When Al₄Ni₃Mn (Pmmm) is calculated with r2SCAN meta-GGA, the ρλ along the worst axis is 37.2 ×10⁻¹⁶ Ω m².